First-principles data

C8H8Cl2N4Pd [P-1] by r2SCAN+rVV10 → me* (DOS) 2.6 m₀, effective density of states in the conduction band at 300 K 1e+20 cm^-3, energy offset of the second conduction band from the first 0.13 eV, hole mass 12 m₀, valence-band density-of-states effective mass 12 m₀, effective valence band density of states (300 K) 1.1e+21 cm^-3
Na2Li3FeO4 [Pnnm] by r2SCAN+U → me* (DOS) 11 m₀, effective density of states in the conduction band at 300 K 8.9e+20 cm^-3, energy separation to the next conduction band of the same spin 0.00 eV, hole mass 5.1 m₀, valence-band density-of-states effective mass 4.9 m₀, effective valence band density of states (300 K) 2.7e+20 cm^-3
Cu2FeBr4 [I-42m, #121] by r2SCAN+U+rVV10 → me* (DOS) 12 m₀, effective density of states in the conduction band at 300 K 1e+21 cm^-3, energy separation to the next conduction band of the same spin 0.11 eV, absolute energy difference between the majority- and minority-spin conduction band edges 0.37 eV, hole mass 4.9 m₀, valence-band density-of-states effective mass 5.1 m₀
TlPaWO6 [Imma, #74] by DFT (r2SCAN) → me* (DOS) 3.4 m₀, effective density of states in the conduction band at 300 K 1.6e+20 cm^-3, energy offset of the second conduction band from the first 0.00 eV, hole mass 2.2 m₀, valence-band density-of-states effective mass 4.1 m₀, effective valence band density of states (300 K) 2.1e+20 cm^-3
C22H20CdN6O10 [P-1, #2] by r2SCAN+rVV10 → me* (DOS) 7.1 m₀, effective density of states in the conduction band at 300 K 4.7e+20 cm^-3, energy offset of the second conduction band from the first 0.34 eV, hole mass 2.3 m₀, valence-band density-of-states effective mass 4.7 m₀, effective valence band density of states (300 K) 2.6e+20 cm^-3
GeVMoO6 [Pc] by r2SCAN+U → me* (DOS) 4.1 m₀, effective density of states in the conduction band at 300 K 2.1e+20 cm^-3, energy separation to the next conduction band of the same spin 0.39 eV, hole mass 5.9 m₀, valence-band density-of-states effective mass 6.3 m₀, effective valence band density of states (300 K) 4e+20 cm^-3
Cs2PtF6 [P-3m1] by DFT (r2SCAN) → me* (DOS) 11 m₀, effective density of states in the conduction band at 300 K 8.9e+20 cm^-3, energy offset of the second conduction band from the first 0.00 eV, hole mass 19 m₀, valence-band density-of-states effective mass 27 m₀, effective valence band density of states (300 K) 3.5e+21 cm^-3
RbAg2F4 [C2/c, #15] by DFT (r2SCAN) → me* (DOS) 9.5 m₀, effective density of states in the conduction band at 300 K 7.4e+20 cm^-3, energy separation to the next conduction band of the same spin 0.00 eV, hole mass 18 m₀, valence-band density-of-states effective mass 17 m₀, effective valence band density of states (300 K) 1.8e+21 cm^-3
Cs4CeY3S8 [R-3m, #166] by r2SCAN+rVV10 → me* (DOS) 0.74 m₀, effective density of states in the conduction band at 300 K 1.6e+19 cm^-3, energy separation to the next conduction band of the same spin 0.00 eV, absolute energy difference between the majority- and minority-spin conduction band edges 0.04 eV, valence-band density-of-states effective mass 15 m₀, effective valence band density of states (300 K) 1.5e+21 cm^-3
Ba4Sb2SiS11 [Cmc21, #36] by r2SCAN+rVV10 → me* (DOS) 2.2 m₀, effective density of states in the conduction band at 300 K 8.4e+19 cm^-3, energy offset of the second conduction band from the first 0.00 eV, hole mass 1.9 m₀, valence-band density-of-states effective mass 1.7 m₀, effective valence band density of states (300 K) 5.5e+19 cm^-3
Cs5CrCl8 [Cmmm, #65] by r2SCAN+U+rVV10 → me* (DOS) 12 m₀, effective density of states in the conduction band at 300 K 1.1e+21 cm^-3, energy separation to the next conduction band of the same spin 0.08 eV, absolute energy difference between the majority- and minority-spin conduction band edges 1.43 eV, hole mass 7.4 m₀, valence-band density-of-states effective mass 9.1 m₀
Er4Si2O7S3 [I41/amd, #141] by DFT (r2SCAN) → me* (DOS) 1.4 m₀, effective density of states in the conduction band at 300 K 4.1e+19 cm^-3, energy offset of the second conduction band from the first 0.22 eV, hole mass 1.8 m₀, valence-band density-of-states effective mass 1.4 m₀, effective valence band density of states (300 K) 4.4e+19 cm^-3
Ca2TeBr2 [P-3m1, #164] by r2SCAN+rVV10 → me* (DOS) 1.4 m₀, effective density of states in the conduction band at 300 K 4.2e+19 cm^-3, energy offset of the second conduction band from the first 1.33 eV, hole mass 1.1 m₀, valence-band density-of-states effective mass 2.8 m₀, effective valence band density of states (300 K) 1.2e+20 cm^-3
LaGaO2S [P4mm] by DFT (r2SCAN) → me* (DOS) 0.25 m₀, effective density of states in the conduction band at 300 K 3.1e+18 cm^-3, energy offset of the second conduction band from the first 1.87 eV, hole mass 1.6 m₀, valence-band density-of-states effective mass 4.4 m₀, effective valence band density of states (300 K) 2.3e+20 cm^-3
CaGe(BO3)2 [C2/c, #15] by DFT (r2SCAN) → me* (DOS) 0.70 m₀, effective density of states in the conduction band at 300 K 1.5e+19 cm^-3, energy offset of the second conduction band from the first 0.36 eV, hole mass 4.4 m₀, valence-band density-of-states effective mass 9.3 m₀, effective valence band density of states (300 K) 7.1e+20 cm^-3
BiFe2GaO6 [C2/c, #15] by r2SCAN+U → me* (DOS) 2.9 m₀, effective density of states in the conduction band at 300 K 1.3e+20 cm^-3, energy separation to the next conduction band of the same spin 0.14 eV, hole mass 3.5 m₀, valence-band density-of-states effective mass 5.7 m₀, effective valence band density of states (300 K) 3.4e+20 cm^-3
KCuSbCl6 [P1, #1] by r2SCAN+rVV10 → me* (DOS) 12 m₀, effective density of states in the conduction band at 300 K 1.1e+21 cm^-3, energy separation to the next conduction band of the same spin 2.45 eV, hole mass 6.9 m₀, valence-band density-of-states effective mass 8.2 m₀, effective valence band density of states (300 K) 5.9e+20 cm^-3
MgInF3 [Pm-3m, #221] by DFT (r2SCAN) → me* (DOS) 1.0 m₀, effective density of states in the conduction band at 300 K 2.6e+19 cm^-3, energy offset of the second conduction band from the first 3.56 eV, hole mass 1.5 m₀, valence-band density-of-states effective mass 3.5 m₀, effective valence band density of states (300 K) 1.7e+20 cm^-3
CsEuMnO3 [Cmcm, #63] by r2SCAN+U → me* (DOS) 11 m₀, effective density of states in the conduction band at 300 K 9.4e+20 cm^-3, energy separation to the next conduction band of the same spin 0.00 eV, hole mass 5.0 m₀, valence-band density-of-states effective mass 7.1 m₀, effective valence band density of states (300 K) 4.8e+20 cm^-3
Tl3DySc2S6 [C2/m] by DFT (r2SCAN) → me* (DOS) 1.4 m₀, effective density of states in the conduction band at 300 K 4.2e+19 cm^-3, energy offset of the second conduction band from the first 0.21 eV, hole mass 0.37 m₀, valence-band density-of-states effective mass 0.45 m₀, effective valence band density of states (300 K) 7.6e+18 cm^-3
barium yttrium niobate (Ba2YNbO6) [C2/m, #12] by DFT (r2SCAN) → me* (DOS) 3.8 m₀, effective density of states in the conduction band at 300 K 1.9e+20 cm^-3, energy offset of the second conduction band from the first 0.00 eV, hole mass 2.7 m₀, valence-band density-of-states effective mass 10 m₀, effective valence band density of states (300 K) 8.5e+20 cm^-3
LiBeAsO4 [I-4, #82] by DFT (r2SCAN) → me* (DOS) 0.59 m₀, effective density of states in the conduction band at 300 K 1.1e+19 cm^-3, energy offset of the second conduction band from the first 2.53 eV, hole mass 4.0 m₀, valence-band density-of-states effective mass 13 m₀, effective valence band density of states (300 K) 1.1e+21 cm^-3
Ba2MnPuO6 [Fm-3m, #225] by r2SCAN+U → me* (DOS) 4.2 m₀, effective density of states in the conduction band at 300 K 2.2e+20 cm^-3, energy separation to the next conduction band of the same spin 0.15 eV, absolute energy difference between the majority- and minority-spin conduction band edges 0.95 eV, hole mass 0.57 m₀, valence-band density-of-states effective mass 2.2 m₀
ordered Na2.5Li0.5MnCO7P [Pm, #6] by r2SCAN+U → me* (DOS) 0.58 m₀, effective density of states in the conduction band at 300 K 1.1e+19 cm^-3, energy separation to the next conduction band of the same spin 0.93 eV, valence-band density-of-states effective mass 18 m₀, effective valence band density of states (300 K) 2e+21 cm^-3, splitting between the top valence band and the next same-spin band 0.04 eV